Computed values

compound & space group & case & method & remark & result \\
\hline
Mg-doped m-HfO$_{2}$ (P21/c), 6.25 cat% Mg, with 3.12% compensating O vacancies & - & clamped to the polar phase's (111) plane at -2% biaxial strain, in its own lowest orientation, one quasi-random Hf30Mg2O62 cell & LDA & not checked against measurements; the monoclinic phase is strongly distorted & total energy difference with respect to the Pca2_1 ferroelectric film -0.2 meV per formula unit \\
aqueous cleavage of the Si-H bond of Si(OH)-H on an edge of a ten-atom cage cut from silicon and capped with H, as on a (100) face (a cluster model of silicon) by water (helped by NH3) & - & 3 further explicit waters, etchant at 1 mol/L, associative path & ωB97M-V/SMD//B3LYP-D4 & this method missed its lab check; rough, as its top isn't a saddle & ΔG‡ component at 25 °C from the electronic energy in vacuum 26.2 kJ/mol; continuum solvation contribution to ΔG‡ at 25 °C -14.9 kJ/mol; ΔZPE‡ at 25 °C 1.6 kJ/mol; thermal enthalpy component of the free energy barrier at 25 °C -3.2 kJ/mol; entropy term (-TΔS) of the free energy barrier at 25 °C 64.4 kJ/mol \\
reaction CN* → C* + N* on Al/Cu-terminated θ-CuAl2(101) & - & - & RPBE//rev-vdW-DF2 & the saddle has no imaginary mode on a rigid slab; the surface itself rearranges & activation energy (E$_{a}$) relative to the adsorbed reactant state 1.95 eV \\
polar orthorhombic hafnium oxide & No. 29 & Co diffusing interstitially, path: the lowest for long-range travel along one line, charge 0 & r2SCAN & the supercell may bias an open shell's anisotropy; not checked against measurements & dE_m/dε for in-plane biaxial strain, (001) plane (ε > 0 in tension) -116 meV/%; strain derivative of the migration barrier for uniaxial stress along [100] (tensile strain positive) -58 meV/% \\
amorphous In-Ga oxide (In:Ga = 2:1) & - & O atom (neighbours Ga at 1.92 Å (which has 5 O), In at 2.04 Å (5 O), In at 2.13 Å (5 O)), defect-free, quenched sample 3, 1 eV broadening, energy scale calibrated to ZnO's measured peak & r²SCAN with half a core hole & such values missed their lab check; a learned potential made the glass & O K-edge XANES onset energy at σ = 0.25 Mb 531.18 eV; O K-edge XAS centroid (528–548 eV) 539.21 eV; energy position of peak 1 of 5 in the O K-edge X-ray absorption near-edge structure 534.8 eV; position of the 2nd of 5 oxygen K-edge absorption peaks 537.3 eV; O K-edge XANES peak position (peak 3 of 5) 539.4 eV; X-ray absorption peak energy E$_{p}$ (O K edge, 4th of 5 peaks) 541.4 eV \\
InGaZnO$_{4}$ in a low-density amorphous state at 5.53 g/cm³ & - & Ga atom (bonded to 4 O; 3.34 Å from the defect) at two interstitial H from a split H2 (charge 0; as one H on metal and a hydroxyl; the metals nearest to either H are Zn at 1.7 Å, Zn at 1.7 Å, Zn at 2.3 Å, Ga at 2.4 Å and Ga at 2.6 Å) & LAK on r²SCAN geometries & such values missed their lab check; a learned potential made the glass & nuclear quadrupole coupling constant C_Q of ⁷¹Ga 16.7 MHz \\
zinc oxide (ZnO) & - & H-In pair ($\mathrm{H_{i}}$–$\mathrm{In_{Zn}}$), net spin 1 μB at charge +1 and 0 μB at charge 0, in a metastable form at charge 0 & HISS & one charge is never the lowest (negative U); the pair isn't bound at some charges; such values missed their lab check & Franck-Condon photoionization energy for electron release from charge 0 1.31 eV; vertical emission energy for radiative capture of a hole by the defect in charge state 0 2.15 eV \\
monoclinic gallium oxide & - & Li-Be pair ($\mathrm{Li_{Ga}}$–$\mathrm{Be_{Ga}}$), charge 0, spin 1/2, on the Ga site with 4 O at a mean 1.84 Å and the Ga site with 4 O at a mean 1.84 Å, about C1 symmetry, nucleus: Ga with 6 O at 1.94 to 2.09 Å, 3.23 Å from the atom with the most spin & DD-PBE0 on HSE06 geometries & - & ⁶⁹Ga nuclear quadrupole coupling eQV_zz/h -20.4 MHz; site spin magnetisation (Voronoi-cell integration) -0.003 electrons \\
F-terminated Si(110) (one F per surface Si atom) & - & etch step (*Si)(*SiF)2SiF + F2(g) → (*Si)(*SiF)SiF2 + *SiF2 (F2 breaking the Si-Si chain bond), 1.25 nm² cell & r²SCAN+rVV10 & - & ZPE correction to the activation energy from the adsorbed state -0.02 eV; ZPE correction to the transition-state energy relative to the separated reactants -0.01 eV; zero-point contribution to the adsorption energy of the reactant 0.02 eV \\
diamond-cubic Ge & Fd-3m & Al on Ge's site next to C on Ge's site, at the measured lattice, charge -1, C3v symmetry, local vibrational mode: the highest of 4, mainly a stretch of Al-C & r2SCAN & - & fractional contribution of the defect's carbon atom to the kinetic energy of the mode 0.84; fractional contribution of the defect's aluminum atom to the kinetic energy of the mode 0.15; angle between ⟨111⟩ and the displacement of the defect C atom 0 deg \\
the product complex of the gas-phase reaction Ru(dmpd)2 + Si(NH2)4 → Ru(dmpd)(NH2) + Si(NH2)3(CH(C(CH2)(CH3))2) & - & singlet; second reactant: a molecular model of an amino group; surface modeled: silicon nitride; dmpd: 2,4-dimethylpentadienyl & ωB97M-V//ωB97X-D3(BJ) & not checked against measurements & relative enthalpy ΔH at 298 K (isolated reactants taken as zero) 135.4 kJ/mol \\
tetragonal strontium titanate & No. 140 & substitutional Hg impurity at the Ti site ($\mathrm{Hg_{Ti}}$), net spin 1 μB at charge -1 and 0 μB at charge -2 & DD-r²SCAN & one charge is never the lowest (negative U); the carrier changes its orbital on the way; depends on the cell's size; may include a distortion of the host itself; from an extrapolated curve; such barriers missed their lab check, and real ones can be far lower & hole capture barrier E$_{b}$ (classical, CCD, initial charge state q = -2) 0.01 eV \\